{"formula": "(100)-oriented Fe₅Ga₂Si surface", "sg": "C2/m, No. 12", "xc": "r2SCAN meta-GGA", "work function [eV]": 4.13}
{"formula": "Mn2Co3Al", "sg": "Cmmm", "case": "(100) surface", "xc": "r2SCAN meta-GGA", "work function [eV]": 4.49}
{"formula": "(100)-oriented Ir₂W surface", "sg": "Pnma, No. 62", "xc": "r2SCAN meta-GGA", "work function [eV]": 5.00}
{"formula": "(001)-oriented CaP₂Pd₃ surface", "sg": "C2/m, No. 12", "xc": "r2SCAN meta-GGA", "work function [eV]": 2.69}
{"formula": "(112)-oriented CoGeMn₂ surface", "sg": "I-4m2, No. 119", "xc": "r2SCAN meta-GGA", "work function [eV]": 4.39}
{"formula": "(101)-oriented Co₇Fe₃ surface", "sg": "C2/m, No. 12", "xc": "r2SCAN meta-GGA", "work function [eV]": 4.85}
{"formula": "(411)-oriented Ag₄Au₄Pd surface", "sg": "I4/mmm, No. 139", "xc": "r2SCAN meta-GGA", "work function [eV]": 4.63}
{"formula": "CaNi4P3", "sg": "Pnma", "case": "(100) surface, no spin", "xc": "r2SCAN meta-GGA", "work function [eV]": 4.57}
{"formula": "(110)-oriented In₄Li₂Nd₃ surface", "sg": "C2/m, No. 12", "xc": "r2SCAN meta-GGA", "work function [eV]": 2.94}
{"formula": "(310)-oriented CsCl-type ZnZr surface", "xc": "r2SCAN meta-GGA", "work function [eV]": 3.80}
{"formula": "(100)-oriented CeGaPd₂Si surface", "sg": "P4/nmm, No. 129", "xc": "r2SCAN meta-GGA", "work function [eV]": 3.94}
{"formula": "(114)-oriented As₂BaPt₂ surface", "sg": "I4/mmm, No. 139", "xc": "r2SCAN meta-GGA", "work function [eV]": 3.74}